Computed values

Q: What does r²SCAN+rVV10 give for cation–anion co-doped tetragonal ZrO2 (P42/nmc) with Ga on 3.12% of cation sites and F on 1.56% of anion sites (zero pressure, one Zr31GaO63F SQS)?
A: The effective coordination number around Ga is 4.0, the average bond length lav of Ga is 1.890 angstrom, the effective coordination number around Zr is 6.6, the average bond length lav of Zr is 2.149 angstrom, the effective coordination number around O is 3.2 and the average bond length lav of O is 2.139 angstrom.

Task: estimate the PBEsol on r²SCAN geometries result for Hf on Ru's site at the I1 stacking fault on (0001) in Ru in P63/mmc (remark: not checked against measurements).
Answer: segregation energy at the site closest to the fault plane (negative = bound) -0.372 eV

Task: estimate the rev-vdW-DF2 result for W(C2H4)Cl4 adsorbed on the W (110) facet (remark: some starts fell apart, so it may be short-lived).
Answer: r(C–C) within the adsorbate 1.52 angstrom, carbon–hydrogen bond length in the adsorbate 1.15 angstrom and largest W-Cl bond length inside the adsorbate 2.67 angstrom

Task: estimate the PBE0-D3(BJ)//ωB97X-D3(BJ) result for the gas-phase reaction MoCl5 + Si(OH)(CH3)(OSiH3)2 → Mo(OSi(CH3)(OSiH3)2)Cl4 + HCl (second reactant: a molecular model of a silanol beside a methyl; surface modeled: a low-k organosilicate) (remark: not checked against measurements).
Answer: ΔHr(T = 298 K) -52.6 kJ/mol

Task: estimate the ωB97M-V//PBE0-D3(BJ) result for the gas-phase reaction Nb2(CH3O)10 → 2 Nb(CH3O)5 (remark: not checked against measurements).
Answer: heat of dissociation at 298 K 149.2 kJ/mol

Q: What does HSE give for O interstitial in amorphous InGaZnO4 (site where it relaxes to a peroxide ion in the 0 charge state, with one O coordinated to In at 2.16 and 2.40 Å and the other to Ga at 1.86 Å and In at 2.24 Å) (remark: a learned potential made the glass; not checked against measurements, and a related check on crystals missed; a single hole may be bound too weakly; one site in one model)?
A: The Ec − ε(0/-1) is 0.96 eV, the Ec − ε(-1/-2) is 1.58 eV, the ε(0/-1) − Ev is 1.42 eV and the ε(-1/-2) − Ev is 0.80 eV.

Q: What does PBE0-D3(BJ) give for the gas-phase reaction TiCl3(NHiPr) → TiCl3(NH2) + propene (remark: not checked against measurements)?
A: The one-step enthalpy of the transition state relative to the reactants at 298 K is 267.1 kJ/mol and the ΔS‡ (298 K, 1 bar), one step is 13 J/(mol K).

Task: estimate the RPBE//r²SCAN+rVV10 result for the reaction H2S(g) → S(surface) + H2(g) on S-covered Cu(110) at a coverage of 11.2 S atoms/nm², starting from the clean surface (0.72 nm² slab cell) (remark: r2SCAN+rVV10 missed its lab check; a rebuilt layer, which a real surface needn't reach).
Answer: average reaction energy from zero to this coverage -0.47 eV

Q: What does PBEsol ΔSCF on r²SCAN+rVV10 geometries give for an F atom (bonded to C, and to Hf of the surface) of intact adsorbed hexafluoroacetylacetone (enol) on bare monoclinic HfO2(-111) (coverage 0.76 per nm²) (remark: not checked against measurements; at best metastable, as a reacted form is lower)?
A: The ΔEB(F 1s) vs. Hhfac(g) (F bound to C, 1.32 Å from its heavy neighbor) is -1.51 eV.

Task: estimate the HSE06 ΔSCF on r²SCAN geometries result for the metal atom (of those within 4 Å) whose 1s level changes most at an O vacancy (charge +2) in amorphous In-Ga-Zn oxide (In:Ga:Zn = 3:1:1) (remark: not checked against measurements; a learned potential made the glass; some sites aren't minima in HSE06; some sites include a lasting rearrangement of the glass).
Answer: 1σ spread of the In 3d core-level binding-energy shift over 10 sites where that atom is In 0.30 eV

Task: estimate the ωB97M-V//ωB97X-D3(BJ) result for the gas-phase reaction HfCpCl3 + cyclo[OSiH2OSiH2OSiH2] → Hf(OSiH2OSiH2OSiH2(cyclo[CHCHCHCHCH]))Cl3 (second reactant: a molecular model of a siloxane ring of three Si; surface modeled: silica) (remark: not checked against measurements).
Answer: enthalpy of activation at 298 K (singlet pathway, from separated reactants) 178.2 kJ/mol

Q: What does HSE06 on r²SCAN+rVV10 geometries give for the (31-40)-oriented 180° domain wall in AlN with the wurtzite structure (IDB* structure, kink-kink separation 3.5 cells, kink-mediated wall motion using the existing kinks, ε_biax = +4% (⊥ polar axis)) (remark: not checked against measurements; small changes of the gap are unreliable)?
A: The calculated electronic band gap (of a single domain, on the supercell's k-mesh) is 4.8 eV, the calculated electronic band gap (with the walls, on the supercell's k-mesh) is 4.7 eV, the VBM position relative to the single-domain VBM is 0.07 eV and the CBM relative to the single-domain CBM is -0.03 eV.

Q: What does RPBE//rev-vdW-DF2 give for the H-transfer step from adsorbed MoH(CO)2 to the Mo(110) surface, MoH(CO)2* → Mo(CO)2* + H* (remark: this method puts whole depositions too far uphill)?
A: The reaction energy with each species adsorbed separately is 0.04 eV.

Q: What does RPBE//r²SCAN+rVV10 give for a neutral N atom on Si's site in H/Si(001)-(2×1) surface (A_cell = 2.36 nm²) (remark: r2SCAN+rVV10 missed its lab check; includes a rearrangement of the surface)?
A: The segregation energy from the ninth atomic layer to the top atomic layer (negative if favourable) is -0.82 eV, the segregation energy from the ninth atomic layer to the third atomic layer (between the dimer rows) (negative if favourable) is 0.24 eV, the segregation energy from the ninth atomic layer to the third atomic layer (under a dimer row) (negative if favourable) is -0.53 eV, the segregation energy from the ninth atomic layer to the fourth atomic layer (between the dimer rows) (negative if favourable) is 0.16 eV, the segregation energy from the ninth atomic layer to the fourth atomic layer (under a dimer row) (negative if favourable) is -0.23 eV and the segregation energy from the ninth atomic layer to the sixth atomic layer (negative if favourable) is 0.02 eV.

Q: What does r²SCAN give for a Zn atom (bonded to 4 O at 1.93 to 2.05 Å) in Ga-Zn-O in the amorphous phase (Ga:Zn at. ratio 1:2) (quenched structure 1, no defects) (remark: such values missed their lab check; a learned potential made the glass)?
A: The ⁶⁷Zn C_Q is 20.6 MHz and the electric field gradient asymmetry parameter is 0.46.

Q: What does r²SCAN give for Cu replacing Co (CuCo) in cubic CoSi2 (cobalt disilicide) in Fm-3m (rich conditions defined by equilibrium with the elemental solids or by vacancy formation energies falling to zero, other intermetallic or compound phases disregarded) (remark: not checked against measurements)?
A: The solution energy of Cu under Co-rich conditions, relative to bulk Cu is 1.07 eV and the solution energy of Cu under Si-rich conditions, relative to bulk Cu is -0.16 eV.

Q: What does rev-vdW-DF2//r²SCAN+rVV10 give for the etch step (*Ge)GeHCl2 + HF(g) → *GeH + GeHCl2F(g) (HF breaking the last Ge-Ge back bond) on Ge(111):H (1 H per top Ge) (A_cell = 1.25 nm²) (remark: r2SCAN+rVV10 missed its lab check on barriers)?
A: The barrier height ΔE‡ above the adsorbed pre-reaction complex is 1.95 eV, the energy of the transition state with respect to the infinitely separated reactants is 1.69 eV and the backward barrier from the surface-bound products is 1.60 eV.

Task: estimate the r²SCAN result for an H atom (neighbours Zn at 1.81 Å (which has 4 O), In at 2.05 Å (5 O); nearest O at 2.29 and 2.46 Å) with the most spin in its sphere at interstitial H (charge 0; as H on metal; nearest metals Zn at 1.8 Å, In at 2.0 Å, Zn at 2.8 Å, Zn at 2.9 Å and Zn at 3.0 Å) in amorphous In-Zn oxide (In:Zn = 1:5) (remark: a learned potential made the glass; the structure isn't a minimum in HSE06; this form is never the stable one in HSE06).
Answer: ¹H isotropic hyperfine parameter a 845 MHz, A_min(¹H) (hyperfine principal value of smallest magnitude) 841 MHz, intermediate-magnitude principal value of the ¹H hyperfine tensor 844 MHz and ¹H A-tensor principal value (largest by absolute value) 850 MHz

Q: What does HSE give for a vacancy of O in HfSiO4 in I41/amd (charge -1, spin 1/2, about Cs symmetry, nucleus: Si with 3 O at 1.69 Å, 2.91 Å from the atom with the most spin) (remark: this charge is never the stable one; the isotropic part lacks core polarization)?
A: The A_iso(²⁹Si) is -3.16 MHz and the anisotropic HF interaction constant b for ²⁹Si (defined by A∥ = a + 2b) is -7.59 MHz.

Q: What does ωB97M(2)//PBE0-D3(BJ) give for the gas-phase reaction Sn(OiPr)4 + HF → SnF(OiPr)3 + iPrOH (remark: not checked against measurements)?
A: The 298 K reaction enthalpy is -24.4 kJ/mol.

Task: estimate the r²SCAN+rVV10 result for one Pd atom on free-standing graphene with a 21.8° tilt boundary of pentagons and heptagons (at the transition state for passing through) (remark: the spin state depends on the k-mesh).
Answer: local magnetic moment on the Pd atom from Hirshfeld partitioning 0.24 μB and net magnetic moment (spin) 1.96 μB

Task: estimate the rev-vdW-DF2 result for AlI2 adsorbed on Al-terminated θ-CuAl2(001).
Answer: minimum Al(ads)-Al(surf) bond distance 2.54 angstrom, minimum adsorbate–surface I–Al distance 2.97 angstrom and aluminum–iodine bond length in the adsorbate 2.66 angstrom

Q: What does CCSD(T)//ωB97X-D3(BJ) give for gaseous InMe(NMe3) (name: methyl(trimethylamine)indium) (remark: not checked against measurements)?
A: The IE_v is 6.74 eV and the adiabatic ionization energy (AIE) is 6.44 eV.

Q: What does CCSD(T)//ωB97X-D3(BJ) give for the gas-phase EI fragmentation pathway WOS + e⁻ → WS + O⁺ + 2e⁻ (remark: not checked against measurements; some of this molecule's thresholds have a large triples correction; a ground state's spin is unsure)?
A: The thermochemical threshold at 0 K is 20.46 eV.